Simulation summary

Compound  Symmetry  Functional  Formation energy per atom [eV/atom]
cubic perovskite CsYbF3  Pm-3m  PBE  -3.3
MgMnCu2P2  Pmn21  r2SCAN  -0.4
K2PbO3  P6_3/mcm  r2SCAN  -1.4
HgPt3S4  P2/m  r2SCAN  -0.4
KInTi2O6  Pmc2_1  r2SCAN+U  -2.7
Ca2SnVO6  P2_1/c  r2SCAN+U  -2.7
LaPt2Sn2  Pmmn  r2SCAN  -0.9
CsTaI6  C2/c  r2SCAN+rVV10  -0.9
CoCr4O10  P42/mnm  r2SCAN+U  -1.8
KBaBi  P6_3/mmc  r2SCAN+rVV10  -0.9
Be7Se2Br10  C222  PBE  -0.9
GdBiNb2O8  C2  r2SCAN  -2.8
Pd6Sn2As  P-62m  r2SCAN  -0.5
V3Fe9Al2Si2  P4mm  PBE  -0.4
CeScAs  I4/mmm  r2SCAN  -1.1
HgIF  P4/nmm  r2SCAN+rVV10  -0.9
alpha-BiI  C2/m  HSE06+D3  -0.3
CuAlB4  P6/mmm  r2SCAN  0.1
YScPt  Pnma  r2SCAN  -1.1
MnPb8O  Pmmn  r2SCAN  -0.3
Ba3Ge7S17  P1  HSEsol  -0.9
NiMnO(PO4)  C2/c  r2SCAN  -2.0
PtTiO4  Imma  HSE06  -1.7
BaZrSe3  Pnma  r2SCAN  -1.9
TlSrF4  P4/mmm  PBE  -2.8
Gd6Cu2Al  Immm  r2SCAN  -0.2
Fe3Si2O6(OH)3  P31m  r2SCAN  -1.9
Rb2NaRhCl6  Fm-3m  PBE  -1.4
MgFeS2  P4/mmm  r2SCAN  -1.0
Ti2ReCu2  I4/mmm  r2SCAN  -0.3
LiNbB3  R-3m  r2SCAN  -0.6
GaGe2As  Pmm2  r2SCAN  -0.2